Computed values

formula & symmetry & method & result \\
\hline
Sc$_4$MgPt$_5$ & P4/mmm & DFT-r2SCAN & resistivity times mean free path along worst axis 11.0 ×10⁻¹⁶ Ω m² \\
LaSc$_5$Ru$_4$ & P4/mmm & DFT-r2SCAN & resistivity times mean free path along worst axis 30.5 ×10⁻¹⁶ Ω m² \\
Y$_2$PtAgGa$_4$ & Amm2 & DFT-r2SCAN & resistivity times mean free path along worst axis 35.2 ×10⁻¹⁶ Ω m² \\
Y$_3$Mn$_4$Ge$_4$ & Immm & DFT-r2SCAN & resistivity times mean free path along worst axis 39.4 ×10⁻¹⁶ Ω m² \\
La$_2$CuSb$_4$ & P$\bar{4}$m2 & r²SCAN+rVV10 & resistivity times mean free path along worst axis 173 ×10⁻¹⁶ Ω m² \\
Ba$_5$Au$_2$Sn & I4/mcm & DFT-r2SCAN & resistivity times mean free path along worst axis 72.0 ×10⁻¹⁶ Ω m²; spin polarisation of current -26 % \\
Mn$_5$Te$_8$ & P$\bar{3}$m1 & r²SCAN+rVV10 & resistivity times mean free path along worst axis 36.0 ×10⁻¹⁶ Ω m²; spin polarisation of current 95 % \\
Sc$_5$Ru$_4$In & P4/mmm & DFT-r2SCAN & resistivity times mean free path along worst axis 14.8 ×10⁻¹⁶ Ω m² \\
Hf$_2$IrPt$_5$ & Pbam & DFT-r2SCAN & resistivity times mean free path along worst axis 28.1 ×10⁻¹⁶ Ω m² \\
La$_6$Ir$_2$O & P2$_1$/c & DFT-r2SCAN & resistivity times mean free path along worst axis 46.7 ×10⁻¹⁶ Ω m² \\
Cu$_6$AuZn & P$\bar{6}$m2 & DFT-r2SCAN & resistivity times mean free path along worst axis 9.08 ×10⁻¹⁶ Ω m² \\
Sc$_3$Ag$_2$In & P4/mmm & DFT-r2SCAN & resistivity times mean free path along worst axis 16.2 ×10⁻¹⁶ Ω m² \\